reaction Hdmap* → dmap* + H* on Cu(111), Hdmap: 1-dimethylamino-2-propanol, dmap: 1-dimethylamino-2-propoxide
functional: rev-vdW-DF2
remark: this method missed its lab check
forward barrier E<sub>a</sub>,fwd, referenced to the adsorbed reactant: 0.98 eV
saddle-point energy with respect to the gaseous reactant: 0.20 eV

Ru adatom formation via Ru(CH<sub>2</sub>C(CH)CH<sub>2</sub>)* → Ru* + CH<sub>2</sub>C(CH)CH<sub>2</sub>* on the Al-terminated (100) face of RuAl
functional: RPBE//rev-vdW-DF2
forward barrier E<sub>a</sub>,fwd, referenced to the adsorbed reactant: 0.73 eV